Q: What does HSE06-D3(BJ)//r2SCAN+rVV10 with a CCSD(T) cluster correction give for the etch step (*O)Si(OH)3 + H2O(g) → *OH + Si(OH)4(g) (H2O breaking the last Si-O back bond, with a neighbouring group of the surface as the proton's relay; once the site has reacted with 2 H2O) on α-cristobalite SiO2(101) with 4.9 single silanols per nm² (1.63 nm² cell) (remark: r2SCAN+rVV10 missed its lab check on barriers)?
A: The Ea (from the adsorbed state) is 1.80 eV, the energy of the transition state with respect to the infinitely separated reactants is 1.15 eV and the reverse barrier from the adsorbed products is 1.50 eV.

Q: What does r2SCAN + a Boltzmann size-effect model give for D022 NbPd3 (I4/mmm, #139) ((110) surface orientation, in-plane transport direction orthogonal to [1-11], no grain boundaries, purely diffuse surface scattering) (remark: not checked against measurements; its bulk resistivity comes from a calculation that missed its lab check)?
A: The resistivity at 295 K for a film thickness of 5 nm is 32.0 μΩ cm, the resistivity at 295 K for a film thickness of 10 nm is 23.2 μΩ cm and the resistivity at 295 K for a film thickness of 20 nm is 18.4 μΩ cm.

Q: What does transition-state theory on r2SCAN+rVV10 with PBEsol's prefactor give for a single Co adatom on Sn-substituted Ru(0001) (Sn in 1/4 of the top layer) (remark: not checked against measurements; the slab's magnetism may be an artefact; the added element's arrangement is assumed)?
A: The adatom hop rate per path along the easy diffusion direction at 25 °C is 1.4 s⁻¹, the adatom hop rate per path along the easy diffusion direction at 100 °C is 420 s⁻¹, the adatom hop rate per path along the easy diffusion direction at 250 °C is 280000 s⁻¹ and the adatom hop rate per path along the easy diffusion direction at 400 °C is 1e+07 s⁻¹.

Task: estimate the scalar-relativistic r2SCAN result for the Al + Cl system (two neutral atoms in free space) (putative electronic ground state).
Answer: excitation energy from the lowest to the next electron configuration found at 0.3 Å 0.20 eV, excitation energy from the lowest to the next electron configuration found at 0.35 Å 0.15 eV, excitation energy from the lowest to the next electron configuration found at 0.6 Å 0.02 eV and excitation energy from the lowest to the next electron configuration found at 0.7 Å 0.99 eV

Task: estimate the r2SCAN meta-GGA result for fcc Ir(111) roughened by a two-layer-high mound of about one monolayer of its own atoms (surface area per cell: 102 Å²) (remark: not checked against measurements).
Answer: k∥-conserving fraction of electron reflection 0.14 and probability of electron reflection into another band 0.53

Task: estimate the r2SCAN meta-GGA result for wurtzite GaN with Zn on 12.5% of the cation sites and Hf on 12.5% of the cation sites (stress-free, one quasi-random Ga36Zn6Hf6N48 cell) (remark: not checked against measurements).
Answer: longitudinal acoustic velocity along c (open circuit) 6.75 km/s

Task: estimate the ωB97M-V/SMD//B3LYP-D4 result for the intermediate in the aqueous cleavage of the Si-C bond of Si(OH)3-CH2OH (a cluster model of a low-k film, as made or after a plasma) by water (3 further explicit waters, in pure water, associative path; at this point: adduct).
Answer: Wiberg bond index of the Si–C bond to the leaving group 0.71, IAO-derived charge of the silicon center 1.76 e and net atomic charge of the leaving C from IAO population analysis -0.48 e

Q: What does r2SCAN+rVV10 give for the reaction In* + 3 F* + HNMe2(g) → In vacancy + InF2(NMe2)(g) + HF(g) at a top In atom (originally bonded to 3 O and 3 F) on fluorinated bixbyite In2O3(111), with 3.4 F per nm² (1.78 nm² cell) (remark: this method missed its lab check on which materials etch)?
A: The overall reaction energy, normalized per atom removed is 7.03 eV.

Task: estimate the rev-vdW-DF2 result for Ni(tmeda)Cl2 adsorbed on Ni/Si-terminated NiSi(111) precovered with 2.6 Si per nm² (1.54 nm² cell, tmeda: tetramethylethylenediamine) (remark: an adsorbed state may be short-lived).
Answer: nearest surface Si distance from adsorbate Ni 2.24 Å, nearest surface Si distance from adsorbate Cl 2.40 Å, nearest surface Ni distance from adsorbate Cl 2.48 Å, length of the longest Ni-N bond within the adsorbed species 2.24 Å, length of the longest C-N bond within the adsorbed species 1.48 Å and r(C–C) within the adsorbate 1.52 Å

Q: What does r2SCAN meta-GGA give for NiAl (Pm-3m, #221) (compressed along the [111] axis, cell otherwise free to relax)?
A: The stored elastic energy at 0.8% strain in compression is 0.7 meV atom⁻¹, the stored elastic energy at 2% strain in compression is 5.0 meV atom⁻¹, the stored elastic energy at 4% strain in compression is 21.5 meV atom⁻¹, the stored elastic energy at 6% strain in compression is 52.1 meV atom⁻¹, the stored elastic energy at 8% strain in compression is 99.6 meV atom⁻¹ and the stored elastic energy at 10% strain in compression is 167.2 meV atom⁻¹.

Q: What does RPBE//r2SCAN+rVV10 give for the reaction O-AlMe2* + O3 → O-AlMe(OOOMe)* (oxidant's insertion; following O-H* + AlMe3 → O-AlMe2* + CH4; the grafted Al is bonded to one O and one OH of the surface) on hydroxylated (0001) surface of α-Al2O3 with a bridging OH density of 15.3 nm⁻² (1.37 nm² surface cell) (remark: not checked against measurements; its electronic state is in doubt; the surface has already gained unpaired spins)?
A: The precursor-state adsorption energy before reaction (negative = bound) is -0.45 eV.

Task: estimate the PBE0-D3(BJ)/SMD//B3LYP-D4 result for the Si-N cleavage reaction in silicon nitride wet etching by aqueous OH⁻ (model cluster Si(NH2)3-NHSi(OH)3) (associative attack at 1 molar etchant, with 3 more water molecules included explicitly) (remark: this method missed its lab check; ωB97M-V's Si-N barriers are far below those from measured etch rates).
Answer: ΔG‡ at 25 °C (maximum rise in G from the reactants or any prior minimum) 50.9 kJ/mol and log₁₀(k_TST/s⁻¹) per bond (25 °C, [etchant] = 1 M) 3.9

Q: What does optB88-vdW//rev-vdW-DF2 give for the decomposition SiHF3* → SiF3* + H* over Si-terminated IrSi(011), indexed with b < a < c (remark: not checked against measurements)?
A: The ΔEr (each adsorbed species calculated separately) is -1.14 eV.

Q: What does r2SCAN meta-GGA give for a C-for-O substitution (C_O) in MgAl2O4 spinel (Fd-3m, #227) (remark: this charge state isn't settled)?
A: The Bader charge on C for defect charge state q = +4 is 1.03 e, the Bader charge on C for defect charge state q = +3 is 0.20 e, the Bader charge on C for defect charge state q = +1 is -1.05 e, the Bader charge on C for defect charge state q = 0 is -1.74 e, the Bader charge on C for defect charge state q = -1 is -2.39 e and the Bader charge on C for defect charge state q = -2 is -3.02 e.

Q: What does RPBE//rev-vdW-DF2 give for the dissociation of adsorbed Mo(NH2)(PF3)3 into adsorbed Mo(NH)(PF3)3 and H on Mo/N-terminated β-Mo2N(001)?
A: The forward activation barrier from the adsorbed reactant is 1.47 eV.

Q: What does r2SCAN+rVV10 give for cluster of 4 Ti atoms on freestanding single-layer MoS2 with one S vacancy per 16 top-layer S sites (lowest-energy 2D structure, lying flat) (remark: the flat form isn't level)?
A: The shortest Ti-Ti internuclear distance in the cluster is 2.47 Å, the d_min(S_surf) is 2.29 Å, the Q_Bader of the cluster is 2.99 e, the cluster net spin magnetic moment from Hirshfeld analysis is 1.7 Bohr magnetons and the metal–support adhesion energy of the whole cluster, with the free cluster held in its adsorbed shape (positive if bound) is 9.83 eV.